According to MACE-MPA-0 (machine-learned potential), a substitutional As impurity at the S site (As(S)) in ZnS (zinc sulfide) (R3m) (doped at 1 in 16, biaxially strained by -1% in the (111) plane) has a substitution energy of 2.1 eV.
According to PBEsol, ordered AlAs0.5Sb0.5 (P3m1) (remark: doubtful: the gap is so narrow that the bands may be inverted) has a hole mass (harmonic mean over directions) of 0.222 m_e.
At the PBE level, the (100) HfTiGeSi3 surface (C2) (thickness t = 4.3 Å) shows a work function of 4.1 eV.
According to r2SCAN+D3(BJ), a neutral Sn antisite on the Mg site (Sn(Mg)) in MgSn3O4 (I4mm) (32-site supercell) has a mean outward shift of the defect site's first shell of neighbours of -0.029 Å and a largest shift of a host atom of 0.065 Å.
According to PBE, a substitutional O impurity at the N site (O(N)) (next to 6 Sc) in Y2Sc3N5 (I4/mmm) (O doping level: 20%) has a calculated gap between filled and empty levels of 0.000 eV.
At the PBE level, the (110) TiPdSi surface (F-43m) (thickness t = 10.3 Å) shows an ionization energy of 4.1 eV.
At the PET-MAD-S 1.6+D3(BJ) (machine-learned potential) level, ordered GaAs0.8Sb0.2 (R3m) shows a formation energy of -0.4 eV per atom.
At the SevenNet-l3i5 (machine-learned potential) level, BaSrF2Cl2 (Imma) shows a transverse speed of sound in a polycrystal of 2.028 km/s and an elastic Debye temperature of 239.4 K.